Computed values

Crystal & System & Method & Remark & Result \\
\hline
low-k organosilicate glass (SiCOH) with a 2:3 CH3:Si ratio (Si₂₇C₁₈O₄₅H₅₄ supercell) & reaction Si-O + NH3 → Si-NH2 + H-O of one molecule with one Si-O bond, at one 1.63 Å bond picked as typical, with the attacked Si bonded to 3 O and 1 C, and the leaving O to 2 Si at an angle of 148° to the bond & PBE0-D3(BJ) on r2SCAN+rVV10 geometries & barely checked against measurements; the glass is a bond-switching model; probably about 0.2 eV too low, to judge by coupled cluster on molecules & energy of the transition state with respect to the separated reactants (free molecule and glass) 1.76 eV; E_a (from the molecule's lowest state next to the bond) 1.92 eV \\
clean (110)-oriented RuAl surface & F atom (bonded to Al of the surface) of reacted XeF2 (split into Xe (on Ru), F (on Al) and F (on Al and Ru)), coverage 1.00 per nm² & r2SCAN on r2SCAN+rVV10 geometries & other products may be lower & net Bader charge of the fluorine atom in the ground state -0.85 e; net Bader charge of the core-ionized fluorine atom, core-hole charge included -0.11 e; gain in QTAIM electron population of the adsorbate due to the core hole (exaggerates the charge transfer) 0.29 \\
unmodified ruthenium (0001) & ordered monolayer of the phosphonic acid C12H24F3O3P (R-PO(OH)2 → RPO3H* + ½ H2, R = 12,12,12-trifluorododecyl), 3.17 molecules per nm², 1 per cell & rev-vdW-DF2 & this kind of calculation missed its lab check; such changes were mostly too negative & ΔΦ -1.58 eV \\
a-InGaZnO₄ with an OH site density of 6.9 sites/nm² & reaction O-H* + Hf(NMe2)4 → O-Hf(NMe2)3* + HNMe2 (Hf(NMe2)4 = tetrakis(dimethylamido)hafnium) at a full inhibitor layer of (dimethylamino)trimethylsilane (bound by SiMe3(NMe2) + H* → SiC3H9* + C2H7N; 3.4 per nm²), 1.16 nm² cell & optB88-vdW//r2SCAN+rVV10 & not checked against measurements; a surface atom is drawn up, over an unknown barrier; an unconfirmed saddle; one patch of a glass that a learned potential made; the slab has a lower form & E_TS relative to the separated reactants 1.75 eV; ΔE‡ (from the adsorbed state) 2.62 eV; change in transition-state energy on inhibition, inhibited minus uninhibited, most favourable site on each surface 3.75 eV \\
ZB Al₀.₇₅Sc₀.₂₅N containing 2.08% zinc and 2.08% silicon (cation basis) & stress-free, one quasi-random Al34Sc12SiZnN48 cell & PBEsol & not checked against measurements & ΔE relative to wurtzite 91.2 meV per formula unit \\
the gas-phase dissociation BMe3(NMe3)⁺ → BMe3 + NMe3⁺ & - & ωB97M-V//ωB97X-D3(BJ) & not checked against measurements & energy of dissociation at 0 K 0.25 eV \\
complex of Mn_W and a nearby H adatom in unsupported monolayer 2H-WSe₂ & - & HSE06 & the same atoms are lower as another defect; may be a broken-symmetry spin state; such sites, shapes and spins missed their lab check & μ_spin, net, at charge +1 1 Bohr magnetons; μ_spin, net, at charge 0 2 Bohr magnetons \\
the reaction CH3Cl* → CH3* + Cl* on Al-terminated Al3Ti(110) & - & harmonic transition-state theory on r2SCAN+rVV10//rev-vdW-DF2 & the same calculation in rev-vdW-DF2 missed its lab check on barriers & log10 k_fwd (s⁻¹) at 200 °C 4.1; log10 k_fwd (s⁻¹) at 300 °C 5.6; log10 k_fwd (s⁻¹) at 400 °C 6.6; log10(k_rev/s⁻¹) at 300 °C, per site at unit coverages -7.9; reactive sticking coefficient at 300 °C (log10) -6.3 \\
Lu/Ta co-doped orthorhombic Pbcn Hf₀.₅Zr₀.₅O₂ with 6.25% Lu and 6.25% Ta on the cation sites & stress-free, one quasi-random Hf14Zr14Lu2Ta2O64 cell & r2SCAN+rVV10 & - & effective coordination number of Lu 5.9; d_mean(Lu), bond length 2.186 angstrom; effective coordination number of Hf 5.8; d_mean(Hf), bond length 2.080 angstrom; effective coordination number of Zr 5.8; d_mean(Zr), bond length 2.095 angstrom \\
interstitial H near the interfaces of HfO₂ over SiO₂ on Si(110) & 1.7 Å into the amorphous SiO2 from interface 4, the lower (110) face of Si against SiO2, bonded to 1 O at charge +1, bonded to 2 Hf at charge -1 & HSE06 & one site in one model; one charge is only metastable; the H stays a proton, with its electrons on the stack's own atoms; a charge may be bound only by the small cell; this method missed its lab check; includes rebonding & vertical (Franck–Condon) transition level from charge state 0 to +1, above E_V of Si 0.87 eV; lattice relaxation energy following the vertical 0 → +1 transition 0.64 eV; configuration coordinate displacement ΔQ for the +1/0 transition 4.8 amu^½ Å \\
non-crystalline Si₃N₄ with 4.3 surface NH₂ and 4.3 surface NH per square nanometer & reaction N-H* + RuCp2 → N-Ru(C5H5)* + CpH (RuCp2 = bis(cyclopentadienyl)ruthenium), 1.16 nm² cell, gas at 10 Pa & transition-state theory on optB88-vdW//r2SCAN+rVV10 & r2SCAN+rVV10 missed its lab check on sticking probabilities; its edge-sharing tetrahedra may be unusually reactive; one patch of a glass that a learned potential made; the slab has a lower form & k_B T² d ln k/dT for the reaction from the adsorbed state at 250 °C 2.23 eV; decadic logarithm of the rate coefficient in s⁻¹ for reaction out of the adsorbed state at 250 °C -9.5; log k_b (base 10, backward reaction, s⁻¹) at 250 °C 7.4; lg of the reactive collision probability at the surface at 250 °C -18.5 \\
the gas-phase reaction MoOCl4 + Si(O)(OSiH3)2 → MoO(OSiCl(OSiH3)2)Cl3 & second reactant: a molecular model of a silanone, which is an Si=O; surface modeled: silica & PBE0-D3(BJ)//ωB97X-D3(BJ) & not checked against measurements; the new group bends back onto the metal, which a surface may not allow & enthalpy change of the reaction at 298 K -307.7 kJ mol⁻¹ \\